[DFT-r2SCAN] Ag5In3 (Cmmm), Pt substituting for Ag (site 1 of 3), 1 in 20: unit-cell edge length a = 8.349 Å, lattice constant b = 8.604 Å, lattice parameter c = 4.263 Å, average distance from the dopant site to its 12 nearest neighbors = 2.944 Å, relative change in volume per atom = -0.603 %
[HSEsol] orthorhombic Mg-Ag-Zn compound Mg3Ag3Zn2 (Immm), (100) face, t_film = 6.7 Å: calculated E_g = 0.0 eV
[r²SCAN+rVV10] trigonal manganese disulphide (P-3m1), ultrathin sheet, 2-layer: cleavage energy = 0.3 J m⁻²
[DFT-PBEsol] VMoIr6 (P-6m2), neutral Ir vacancy (site 1 of 2), 24-atom cell, from the pure elements: defect formation enthalpy ΔH_f = 3.0 eV